Computed values

1. In3Ga3P5As (space group P3m1): PBEsol bulk modulus K 71 GPa
2. PbSnBeSe$_3$ (space group P2$_1$/m): SOGGA heat of formation -0.47 eV per atom
3. La6GeTe3S2 (space group C2/m), -1.2% uniaxial strain along [010]: HSE06 average DOS within approximately ±0.4 eV of the Fermi level 0.363 states/eV per atom, strain energy E$_s$ 0.975 meV/atom, longitudinal stress in uniaxial tension (+) or compression (−) -0.884 GPa
4. C10H8I2N2Pt (space group C2/c), at 4 GPa: TM calculated bandgap 1.43 eV
5. CaOF (space group C2/m), +1.2% biaxial strain in the (001) plane: LDA electron effective mass m* 1.13 m_e
6. AgTi$_4$ (space group R-3m): EAM (force field) (remark: without LO-TO splitting) maximum zone-center phonon frequency (no LO-TO splitting) 270 cm^-1
7. Rb2NaZnF6 (space group I4/mmm), on the lattice of K2NaZnF6: HSE06 calculated bandgap 0.00 eV
8. Sc4FeAl3 (space group P4/mmm): OFR2 average DOS within approximately ±0.2 eV of the Fermi level 0.341 states/eV per atom
9. Ni3AgPb2Bi (space group Cm): MACE-MPA-0 (machine-learned potential) bulk modulus K 74 GPa
10. LiTaF$_6$ (lithium hexafluorotantalate) (space group P4$_2$/mcm): PBEsol elastic stiffness coefficient c$_{13}$ 15.49 GPa, elastic stiffness coefficient c$_{33}$ 51.48 GPa, elastic stiffness coefficient c$_{44}$ 5.42 GPa, Hill-averaged Poisson ratio 0.368, polycrystalline longitudinal sound velocity 2.928 km s⁻¹, speed of sound (shear waves, polycrystal) 1.339 km s⁻¹
11. YTaPb (space group P4/nmm), on the lattice of YTaGe: PBEsol average DOS within approximately ±0.2 eV of the Fermi level 0.840 states/eV per atom
12. Mo$_4$W$_5$ (space group C2/m): r2SCAN min. Mo–1NN distance 2.733 Å, distance from molybdenum to the furthest atom in its first coordination sphere 2.749 Å